Computed values

| formula | system | theory | remark | E(+2/+1) − EV, with EV of amorphous La2O3 [eV] |
|---|---|---|---|---|
| oxygen vacancy with 2 incorporated hydrogen atoms near the interface of amorphous La2O3 on amorphous SiO2 | 1.6 Å into the a-SiO2 from interface 1 | HISS | one site in one model; a metastable level in HSE06; the passivant doesn't stay bonded at the defect; its depth differs with its charge; the same calculation in HSE06 missed its lab check | 5.07 |